## Mg2MnWO6 (P21/c)
AK13 results
magnetic moment per atom: 0.50 μB/atom

## orthorhombic BaSrRu2O6 (Imm2), -0.75% uniaxial strain along [001]
MS-PBEl results
magnetic moment per atom: 0.40 μB/atom

## MoNi3Ag4 (R3m), on the lattice of CoNi3Ag4
N12 results
magnetic moment per atom: 0.08 μB/atom

## cubic InCr4NiSe8 (F-43m)
HSE12 results
remark: doubtful
magnetic moment per atom: 0.78 μB/atom

## monoclinic Mn4Fe8CoNi (C2)
DFT (PBEsol) results
remark: doubtful
magnetic moment per atom: 0.43 μB/atom

## tetragonal PrAgAl3 (I4mm)
HSEsol results
magnetic moment per atom: 0.41 μB/atom

## monoclinic RhCoNi2Ag2 (Cm)
DFT (r2SCAN) results
remark: doubtful: it relaxed to a cell whose proportions differ from the given one's by over 8%
magnetic moment per atom: 0.71 μB/atom

## monoclinic K2NiPbO4 (P2/m)
hybrid DFT (HSE06) results
magnetic moment per atom: 0.25 μB/atom

## orthorhombic TaMnIr2 (Pmmm), +1.5% biaxial strain in the (001) plane, other dimensions held
DFT (PBEsol) results
remark: not the ground state
magnetic moment per atom: 0.00 μB/atom

## monoclinic Mn4Pd8MgZnBi2 (C2/m)
DFT (PBEsol) results
magnetic moment per atom: 1.08 μB/atom

## cubic Ti3PtO (Pm-3m)
optB88-vdW results
remark: doubtful
magnetic moment per atom: 0.16 μB/atom

## monoclinic SrMg2NiF8 (P2/m)
SOGGA results
magnetic moment per atom: 0.17 μB/atom

## U3O8 (P-62m)
rVV10+U results
magnetic moment per atom: 0.24 μB/atom

## rhombohedral Co5In2Ni (R3m)
N12 results
magnetic moment per atom: 0.97 μB/atom

## tetragonal GeNi6Ga (P4/mmm)
DFT-LDA results
magnetic moment per atom: 0.00 μB/atom

## ZrNbMn4 (F-43m), spins tetrahedral
DFT (PBEsol) results
magnetic moment per atom: 0.00 μB/atom

## hexagonal EuZnBi (P63/mmc)
PBEsol+SOC results
magnetic moment per atom: 2.37 μB/atom

## trigonal HfTaFe4 (P-3m1)
DFT (PBEsol) results
remark: doubtful: two programs disagree under PBEsol
magnetic moment per atom: 0.58 μB/atom

## orthorhombic Hf4FeCu3 (Pmmm), +2.4% biaxial strain in the (001) plane
OFR2 results
magnetic moment per atom: 0.05 μB/atom

## tetragonal Hf2CoIn (P4/mmm)
DFT (PBEsol) results
magnetic moment per atom: 0.21 μB/atom

## MnWC2 (P63/mmc), on the lattice of MnWN2
DFT-LDA results
magnetic moment per atom: 0.00 μB/atom

## TaCoIrNi (Pmmm)
DFT (r2SCAN) results
magnetic moment per atom: 0.22 μB/atom

## monoclinic Co4PdPt (Cm), spins ferromagnetic
hybrid DFT (HSE06) results
magnetic moment per atom: 1.43 μB/atom

## orthorhombic CrAu5 (Cmmm)
AM05 results
magnetic moment per atom: 0.70 μB/atom